Hg₂CdZnS₄ (No. 82)
functional: r2SCAN+rVV10
crystal density: 6.19 g/cm^3
energy relative to competing phases: 28 meV/atom
cohesive energy (E_coh): 2.63 eV per atom

Sb4B2O9 (P21)
functional: HSE06
remark: without LO-TO splitting
top zone-centre optical mode: 1482 cm^-1

Li3AgPb2Te4 (P3m1)
functional: HSE06
calculated direct gap E_g^dir: 1.50 eV

Co2Si3Te3 (R-3)
functional: r²SCAN
volume per atom: 19.5 Å^3/atom

Sc₄SbTe₃ (No. 139)
functional: r2SCAN+rVV10
K_0: 70 GPa

NiGaO₃ (No. 2)
functional: r2SCAN+U
shear modulus of elasticity: 97 GPa
modulus of elasticity in tension: 252 GPa

InTi₅N₄ (No. 194)
functional: r²SCAN
crystal density: 6.00 g/cm^3
energy relative to competing phases: 14 meV/atom
cohesive energy (E_coh): 6.14 eV per atom
electronic density of states at the Fermi level N(E_F): 0.49 per eV per atom

Zn₂SnSiAs₄ (No. 82), (101) surface
functional: r²SCAN
remark: may be polar
γ_surf: 0.84 J m-2

spinel cadmium aluminum oxide
functional: HSE06
calculated energy band gap: 4.49 eV

RbTaN₂ (No. 122)
functional: r²SCAN
volume per atom: 19.6 Å^3/atom

MnFeNi6 (P4/mmm)
functional: phonons alone in PBEsol, with the spins held in order, at 300 K
electron mean free path due to electron-phonon scattering at 300 K: 45.0 nm
ρ_ph(300 K): 3.04 micro-ohm cm

triclinic bismuth orthotantalate, (21̄0) surface
functional: r²SCAN
γ_surf: 0.81 J m-2